Computed values

Q: What does PBE give for WAl4 (No. 8) ((010) plane strained biaxially by -0.5%)?
A: The longest distance from W to its first shell of neighbours is 2.854 Å and the strain normal to the (010) plane is 0.291 %.

Task: estimate the PBEsol result for WMo (No. 67) (at 12 gigapascals).
Answer: longest distance from W to its first shell of neighbours 2.706 Å and change in volume -3.580 %

Q: What does r2SCAN give for W3Ge2Si4 (No. 8) ((100) plane strained biaxially by +0.75%)?
A: The longest distance from W to its first shell of neighbours is 2.725 Å and the strain normal to the (100) plane is -0.249 %.

Task: estimate the r2SCAN result for WGeO4 (No. 52) ((010) plane strained biaxially by -0.5%).
Answer: longest distance from W to its first shell of neighbours 2.069 Å and strain normal to the (010) plane 0.188 %

Q: What does PBE+D3(BJ) give for W3MoSe6Te2 (Pmm2) (-2% uniaxial strain along [001])?
A: The longest distance from W to its first shell of neighbours is 2.705 Å and the mean transverse strain is 0.369 %.

Task: estimate the PBE+D3(BJ) result for NbWN2Cl2 (No. 8) ((100) plane strained biaxially by +1.2%).
Answer: longest distance from W to its first shell of neighbours 1.988 Å and strain normal to the (100) plane 0.106 %

Task: estimate the PBE result for W2MoSi6 (No. 21) ((001) plane strained biaxially by +3%).
Answer: longest distance from W to its first shell of neighbours 2.767 Å and strain normal to the (001) plane -1.824 %

Q: What does PBEsol give for V2W2CN3 (Pmm2)?
A: The longest distance from W to its first shell of neighbours is 2.164 Å.

Q: What does r2SCAN give for WTi3Si4 (No. 25) (at 8 gigapascals)?
A: The longest distance from W to its first shell of neighbours is 2.928 Å and the change in volume is -4.630 %.

Q: What does rev-vdW-DF2 give for WMoTe4 (No. 12) (ε_[010] = -0.75%, uniaxial)?
A: The longest distance from W to its first shell of neighbours is 2.735 Å and the mean transverse strain is 0.135 %.

Task: estimate the r2SCAN result for WMoC2 (Pmm2).
Answer: longest distance from W to its first shell of neighbours 2.197 Å

Task: estimate the PBE+D3(BJ) result for W3MoSe8 (No. 44) ((010) plane strained biaxially by +2%).
Answer: longest distance from W to its first shell of neighbours 2.549 Å and strain normal to the (010) plane -0.756 %

Task: estimate the PBEsol result for WMo3 (No. 10) ((001) plane strained biaxially by -1.5%).
Answer: longest distance from W to its first shell of neighbours 2.749 Å and strain normal to the (001) plane 1.444 %

Q: What does PBEsol give for Zn3WN4 (No. 31) ((100) plane strained biaxially by -1.2%)?
A: The longest distance from W to its first shell of neighbours is 1.883 Å and the strain normal to the (100) plane is 1.158 %.

Q: What does PBE+D3(BJ) give for W3MoS8 (No. 25) ((010) plane strained biaxially by -1%)?
A: The longest distance from W to its first shell of neighbours is 2.401 Å and the strain normal to the (010) plane is 0.343 %.

Q: What does PBE give for W2MoC2Si (Amm2)?
A: The longest distance from W to its first shell of neighbours is 2.216 Å.

Q: What does PBEsol give for HfWTi2O8 (No. 47) ((001) plane strained biaxially by +0.8%)?
A: The longest distance from W to its first shell of neighbours is 2.003 Å and the strain normal to the (001) plane is -0.373 %.

Q: What does PBEsol give for an ultrathin sheet of WVSe2Te2 (uniaxial strain εxx = +6%, x ∥ shortest lattice vector) (remark: doubtful)?
A: The longest distance from W to its first shell of neighbours is 2.821 Å.

Task: estimate the PBEsol result for tungsten trisulfide (No. 74).
Answer: longest distance from W to its first shell of neighbours 2.353 Å

Task: estimate the LDA result for WMo7 (No. 10) ((100) plane strained biaxially by -1.2%).
Answer: longest distance from W to its first shell of neighbours 2.737 Å and strain normal to the (100) plane 1.321 %

Task: estimate the PBEsol result for VW4Ge3Si7 (Cm) (-3.6% biaxial strain in the (100) plane).
Answer: longest distance from W to its first shell of neighbours 2.826 Å and strain normal to the (100) plane 1.489 %

Q: What does PBE give for WVC2 (Pmm2) (-1.5% biaxial strain in the (100) plane)?
A: The longest distance from W to its first shell of neighbours is 2.171 Å and the strain normal to the (100) plane is 0.616 %.

Q: What does LDA give for TaWMo (Fmm2) (+1.6% biaxial strain in the (001) plane)?
A: The longest distance from W to its first shell of neighbours is 2.798 Å and the strain normal to the (001) plane is -1.471 %.

Q: What does rev-vdW-DF2 give for WMoSTe3 (No. 44)?
A: The longest distance from W to its first shell of neighbours is 2.733 Å.

Task: estimate the PBEsol result for HfW2TiO8 (No. 6) (ε_[010] = -1%, uniaxial).
Answer: longest distance from W to its first shell of neighbours 2.074 Å and mean transverse strain 0.309 %

Task: estimate the PBE+D3(BJ) result for W3MoS2Se6 (No. 6) (ε_[010] = -1.5%, uniaxial).
Answer: longest distance from W to its first shell of neighbours 2.542 Å and mean transverse strain 0.250 %

Task: estimate the PBEsol result for TaWC2 (No. 12) ((001) plane strained biaxially by -0.75%).
Answer: longest distance from W to its first shell of neighbours 2.277 Å and strain normal to the (001) plane 0.569 %

Task: estimate the PBEsol result for NbWO4 (No. 65) (ε_[100] = -0.75%, uniaxial).
Answer: longest distance from W to its first shell of neighbours 2.038 Å and mean transverse strain 0.165 %

Q: What does rev-vdW-DF2 give for WMoO6 (No. 11) ((001) plane strained biaxially by +1%)?
A: The longest distance from W to its first shell of neighbours is 2.076 Å and the strain normal to the (001) plane is -1.492 %.

Task: estimate the PBEsol result for TiWO5 (No. 38) ((001) plane strained biaxially by +2.4%).
Answer: longest distance from W to its first shell of neighbours 1.979 Å and strain normal to the (001) plane -1.428 %

Q: What does r2SCAN+D3(BJ) give for W4S3Te5 (No. 6) (ε_[010] = -1%, uniaxial)?
A: The longest distance from W to its first shell of neighbours is 2.828 Å and the mean transverse strain is 0.275 %.

Q: What does r2SCAN+D3(BJ) give for TaW3S8 (Pmm2) (+1% biaxial strain in the (010) plane)?
A: The longest distance from W to its first shell of neighbours is 2.422 Å and the strain normal to the (010) plane is -0.304 %.